Calculated properties

Formula & Space group & Method & Result \\
\hline
PuUNa$_{2}$Se$_{4}$ & P2/m & r2SCAN+rVV10 & enthalpy of formation -1.7 eV per atom \\
Y$_{5}$LaS$_{6}$ & C2/m & r2SCAN meta-GGA & elastic stiffness C11 155 GPa; elastic stiffness C12 54.9 GPa; elastic stiffness C13 79.9 GPa; elastic stiffness C22 156 GPa; elastic stiffness C23 80.2 GPa; elastic stiffness C33 129 GPa \\